Calculated properties

| Formula | Symmetry | Functional | Remark | Result |
|---|---|---|---|---|
| Au6Mn | P4/mmm | r²SCAN | - | elastic constant C11 147 GPa; elastic constant C12 122 GPa; elastic constant C13 110 GPa; elastic constant C33 159 GPa; elastic constant C44 39.3 GPa; elastic constant C66 45.1 GPa |
| GaIn5Mg | P4/mmm | r²SCAN | metallic, and in good metals electrons carry most of the heat | B/G 6.34; longitudinal wave velocity 2.87 km s⁻¹; S-wave velocity VS 1.04 km s⁻¹; average sound speed v_avg 1.18 km s⁻¹; Debye characteristic temperature 120 K; minimum lattice thermal conductivity κ_min 0.32 W/m-K |